Calculations on Se5Y6Zn [C2/m, No. 12] with r2SCAN yield an elastic tensor component C44 of 61.6 GPa, an elastic tensor component C55 of 61.3 GPa, an elastic tensor component C66 of 46.4 GPa, an elastic tensor component C15 of -20.0 GPa, an elastic tensor component C25 of 20.2 GPa and an elastic tensor component C35 of 0.1 GPa.
Calculations on AuNdPb [P63/mmc, No. 194] with r2SCAN yield a mean Bader atomic volume of neodymium of 21.8 Å³, a mean Bader atomic volume of gold of 27.9 Å³ and a mean Bader atomic volume of lead of 29.4 Å³.
With r2SCAN, we obtain for FH4Li5 [R-3m, No. 166] a mean Bader atomic volume of lithium of 3.3 Å³, a mean Bader atomic volume of hydrogen of 12.6 Å³ and a mean Bader atomic volume of fluorine of 13.8 Å³.
Calculations on Tl2PuGeTe4 [P2/m] with r²SCAN+rVV10 yield an E_f of -0.56 eV atom⁻¹.
With r²SCAN+rVV10, we obtain for Cl6Ga2Zn [C2/c, No. 15] a convex hull distance ΔE_hull of 36 meV/atom, a cohesion energy of 3.01 eV atom⁻¹ and a volumetric mass density of 2.96 g cm⁻³.
With r2SCAN, we obtain for LaBiScO2 [Cmcm] a 6p orbital population per Bi atom (occupied states) of 3.7, a DOS-weighted average of E − E_F over occupied Bi 6p states of -1.91 eV, a 3d orbital population per Sc atom (occupied states) of 1.3, a DOS-weighted average of E − E_F over occupied Sc 3d states of -4.68 eV, a 2p orbital population per O atom (occupied states) of 4.8 and a DOS-weighted average of E − E_F over occupied O 2p states of -4.99 eV.
Calculations on Ca2LaAg [Cmcm] with r2SCAN yield an E_f of -0.11 eV atom⁻¹.
With r2SCAN, we obtain for Ba5Rh2 [C2/c, No. 15] a theoretical electronic band gap of 0.00 eV.
Calculations on Ag2IrZn5 [I4/mmm, No. 139] with r2SCAN yield a bulk resistivity times mean free path along the axis where the product is largest of 20.3 ×10⁻¹⁶ Ω m².
With r2SCAN, we obtain for ZrNbB2 [Amm2] a cell volume per atom of 12.4 Å³/atom.
With r2SCAN, we obtain for CoNi7Si8 [P-1, No. 2] a first-neighbor distance r(Co–Si) of 2.24 angstrom and a first-neighbor distance r(Ni–Si) of 2.25 angstrom.
Calculations on Ca3Ga3Rh [C2/m, No. 12] with r2SCAN yield an elastic tensor component C44 of 33.9 GPa, an elastic tensor component C55 of 23.2 GPa, an elastic tensor component C66 of 30.8 GPa, an elastic tensor component C15 of -4.0 GPa, an elastic tensor component C25 of 4.0 GPa and an elastic tensor component C35 of -3.7 GPa.